DFT results

| Formula | Space group | Case | Functional | Result |
|---|---|---|---|---|
| cubic Sc$_2$Ni | Fd$\bar{3}$m, cubic | temperature: 300 | self-consistent phonons (a learned potential corrected by r²SCAN, on DFT's structure as the potential relaxed it when warm) | lowest static frequency in the superlattice at 300 K by SCPH in a potential corrected to r2SCAN 23 cm⁻¹; static frequency of the softest mode that doubles the cell at 300 K by SCPH in a potential corrected to r2SCAN 23 cm⁻¹; static frequency of the lowest optical mode at Γ at 300 K by SCPH in a potential corrected to r2SCAN 31 cm⁻¹; anharmonicity σ, with zero-point motion, at 300 K by SCPH in a potential corrected to r2SCAN 0.23; volume at 300 K by SCPH in a potential corrected to r2SCAN 18.51 Å³ per atom; vibrational free energy at 300 K by SCPH in a potential corrected to r2SCAN -22.8 meV per atom |
| cubic Ba$_6$ZrS$_8$ | Fm$\bar{3}$m, cubic | (100) surface | r2SCAN meta-GGA | surface energy 0.35 J/m² |
| K2GeSe3 | P-1 | - | r2SCAN meta-GGA | net magnetic moment 0.00 μB per atom |
| 4H-tin(IV) selenide | - | - | an optimally tuned hybrid (PBE-based, with a spin-orbit correction) | calculated excess of the least direct gap over the band gap, by the optimally tuned hybrid 0.34 eV |